Computed values

crystal  space group  system  functional  remark  result
beta-Ga2O3  C2/m  Mg on Ga's site next to N on O's site, in its lowest form at each charge  hybrid DFT (HSE06)  the supercell may bias an open shell's anisotropy; not checked against measurements  formation energy shift per percent of tensile biaxial (001) strain, q = +3, at E_F = E_V -87 meV/%; formation energy change per unit tensile strain under [100] uniaxial stress, q = +3, E_F at the valence band maximum 52 meV/%
ordered Hf0.5Zr0.5O2  Pc  point defect Rh_{Hf}, chemically ordered alloy, most stable configuration at every charge state  DFT (r2SCAN)  the supercell may bias an open shell's anisotropy; not checked against measurements  formation energy shift per percent of tensile biaxial (001) strain, q = +1, at E_F = E_V -13 meV/%; formation energy change per unit tensile strain under [100] uniaxial stress, q = +1, E_F at the valence band maximum -72 meV/%
B1 magnesium monoxide  -  Va_{O}-B_{Mg} associate, lowest-energy structure taken separately for each charge  DFT (r2SCAN)  the supercell may bias an open shell's anisotropy; not checked against measurements  min. slope of formation energy vs. (001) biaxial tensile strain across orientational variants of the defect, q = +2, E_F = VBM -118 meV/%; maximum dE_f/dε over defect orientations for biaxial tensile strain in the (001) plane, q = +2, E_F at the VBM -70 meV/%; strain derivative of the defect formation energy for uniaxial stress along [110] (tensile strain positive), charge state +2, E_F at the VBM, minimum over defect orientations -78 meV/%; maximum strain derivative of the defect formation energy over orientations, uniaxial tension along [110], charge state +2, Fermi level at the VBM -12 meV/%
monoclinic hafnium(IV) oxide  P21/c  point defect Ag_{Hf}, lowest-energy structure taken separately for each charge  DFT (r2SCAN)  the supercell may bias an open shell's anisotropy; not checked against measurements  formation energy shift per percent of tensile biaxial (001) strain, q = -2, at E_F = E_V -221 meV/%; formation energy change per unit tensile strain under [100] uniaxial stress, q = -2, E_F at the valence band maximum -97 meV/%
alpha-quartz SiO2  P3221  Tc on Si's site, in its lowest form at each charge  DD-r2SCAN  the supercell may bias an open shell's anisotropy; not checked against measurements  formation energy shift per percent of tensile biaxial (001) strain, q = +1, at E_F = E_V -2 meV/%; strain derivative of the defect formation energy for uniaxial stress along [100] (tensile strain positive), charge state +1, E_F at the VBM, minimum over defect orientations -9 meV/%; maximum strain derivative of the defect formation energy over orientations, uniaxial tension along [100], charge state +1, Fermi level at the VBM 15 meV/%
α-aluminum oxide  -  bismuth incorporated on the aluminum sublattice, global-minimum configuration found for each charge state  DFT (r2SCAN)  the supercell may bias an open shell's anisotropy; not checked against measurements  formation energy shift per percent of tensile biaxial (001) strain, q = +1, at E_F = E_V -376 meV/%; formation energy change per unit tensile strain under [100] uniaxial stress, q = +1, E_F at the valence band maximum -133 meV/%
cubic yttrium sesquioxide  -  point defect N_{O}, lowest-energy structure taken separately for each charge  DD-r2SCAN  the supercell may bias an open shell's anisotropy; not checked against measurements  min. slope of formation energy vs. (001) biaxial tensile strain across orientational variants of the defect, q = +2, E_F = VBM -117 meV/%; maximum dE_f/dε over defect orientations for biaxial tensile strain in the (001) plane, q = +2, E_F at the VBM 64 meV/%; strain derivative of the defect formation energy for uniaxial stress along [110] (tensile strain positive), charge state +2, E_F at the VBM, minimum over defect orientations -57 meV/%; maximum strain derivative of the defect formation energy over orientations, uniaxial tension along [110], charge state +2, Fermi level at the VBM 55 meV/%
beta-trisilicon tetranitride  P63/m  Va_{N}-Mg_{Si} associate, lowest-energy structure taken separately for each charge  DD-r2SCAN  the supercell may bias an open shell's anisotropy; not checked against measurements  formation energy shift per percent of tensile biaxial (001) strain, q = -2, at E_F = E_V -169 meV/%; strain derivative of the defect formation energy for uniaxial stress along [100] (tensile strain positive), charge state -2, E_F at the VBM, minimum over defect orientations -134 meV/%; maximum strain derivative of the defect formation energy over orientations, uniaxial tension along [100], charge state -2, Fermi level at the VBM 12 meV/%
bixbyite In2O3  Ia-3  Al on In's site, in its lowest form at each charge  DD-r2SCAN  the supercell may bias an open shell's anisotropy; not checked against measurements  min. slope of formation energy vs. (001) biaxial tensile strain across orientational variants of the defect, q = +1, E_F = VBM 96 meV/%; maximum dE_f/dε over defect orientations for biaxial tensile strain in the (001) plane, q = +1, E_F at the VBM 123 meV/%; strain derivative of the defect formation energy for uniaxial stress along [110] (tensile strain positive), charge state +1, E_F at the VBM, minimum over defect orientations 20 meV/%; maximum strain derivative of the defect formation energy over orientations, uniaxial tension along [110], charge state +1, Fermi level at the VBM 65 meV/%
zircon-type hafnium(IV) silicate  -  point defect Mn_{Hf}, lowest-energy structure taken separately for each charge  DFT (r2SCAN)  the supercell may bias an open shell's anisotropy; not checked against measurements  formation energy shift per percent of tensile biaxial (001) strain, q = -1, at E_F = E_V 170 meV/%; strain derivative of the defect formation energy for uniaxial stress along [100] (tensile strain positive), charge state -1, E_F at the VBM, minimum over defect orientations 62 meV/%; maximum strain derivative of the defect formation energy over orientations, uniaxial tension along [100], charge state -1, Fermi level at the VBM 100 meV/%
sinoite (disilicon dinitride oxide)  -  Va_{N}-F_{O} associate, lowest-energy structure taken separately for each charge  DD-r2SCAN  the supercell may bias an open shell's anisotropy; not checked against measurements  formation energy shift per percent of tensile biaxial (001) strain, q = -1, at E_F = E_V -4 meV/%; formation energy change per unit tensile strain under [100] uniaxial stress, q = -1, E_F at the valence band maximum 42 meV/%
indium gallium zinc oxide (InGaZnO4)  P2/m  point defect W_{Ga}, ordered-cation model, ground-state structure for each q  hybrid DFT (HSE06)  the supercell may bias an open shell's anisotropy; not checked against measurements  formation energy shift per percent of tensile biaxial (001) strain, q = +1, at E_F = E_V 38 meV/%; formation energy change per unit tensile strain under [100] uniaxial stress, q = +1, E_F at the valence band maximum 10 meV/%
rutile GeO2  P42/mnm  Si on Ge's site next to a vacancy of Ge, in its lowest form at each charge  DFT (r2SCAN)  the supercell may bias an open shell's anisotropy; not checked against measurements  formation energy shift per percent of tensile biaxial (001) strain, q = -2, at E_F = E_V -101 meV/%; strain derivative of the defect formation energy for uniaxial stress along [100] (tensile strain positive), charge state -2, E_F at the VBM, minimum over defect orientations -38 meV/%; maximum strain derivative of the defect formation energy over orientations, uniaxial tension along [100], charge state -2, Fermi level at the VBM -16 meV/%
hexagonal lanthanum sesquioxide  -  point defect Co_{La}, lowest-energy structure taken separately for each charge  DD-r2SCAN  the supercell may bias an open shell's anisotropy; not checked against measurements  formation energy shift per percent of tensile biaxial (001) strain, q = -1, at E_F = E_V 111 meV/%; strain derivative of the defect formation energy for uniaxial stress along [100] (tensile strain positive), charge state -1, E_F at the VBM, minimum over defect orientations 20 meV/%; maximum strain derivative of the defect formation energy over orientations, uniaxial tension along [100], charge state -1, Fermi level at the VBM 22 meV/%
baddeleyite (zirconium(IV) oxide)  -  point defect Sn_{Zr}, lowest-energy structure taken separately for each charge  DD-r2SCAN  the supercell may bias an open shell's anisotropy; not checked against measurements  formation energy shift per percent of tensile biaxial (001) strain, q = +1, at E_F = E_V 34 meV/%; formation energy change per unit tensile strain under [100] uniaxial stress, q = +1, E_F at the valence band maximum 14 meV/%
calcium difluoride (CaF2)  Fm-3m  Va_{Ca}-O_{F} associate, lowest-energy structure taken separately for each charge  DD-r2SCAN  the supercell may bias an open shell's anisotropy; not checked against measurements  min. slope of formation energy vs. (001) biaxial tensile strain across orientational variants of the defect, q = -2, E_F = VBM -165 meV/%; maximum dE_f/dε over defect orientations for biaxial tensile strain in the (001) plane, q = -2, E_F at the VBM -165 meV/%; strain derivative of the defect formation energy for uniaxial stress along [110] (tensile strain positive), charge state -2, E_F at the VBM, minimum over defect orientations -47 meV/%; maximum strain derivative of the defect formation energy over orientations, uniaxial tension along [110], charge state -2, Fermi level at the VBM -45 meV/%
rutile tin(IV) oxide  P42/mnm  point defect Ga_{Sn}, lowest-energy structure taken separately for each charge  hybrid DFT (HSE06)  the supercell may bias an open shell's anisotropy; not checked against measurements  formation energy shift per percent of tensile biaxial (001) strain, q = +1, at E_F = E_V 12 meV/%; formation energy change per unit tensile strain under [100] uniaxial stress, q = +1, E_F at the valence band maximum 2 meV/%
anatase (titanium(IV) oxide)  -  point defect Fe_{Ti}, lowest-energy structure taken separately for each charge  hybrid DFT (HSE06)  the supercell may bias an open shell's anisotropy; not checked against measurements  formation energy shift per percent of tensile biaxial (001) strain, q = -1, at E_F = E_V -63 meV/%; formation energy change per unit tensile strain under [100] uniaxial stress, q = -1, E_F at the valence band maximum -25 meV/%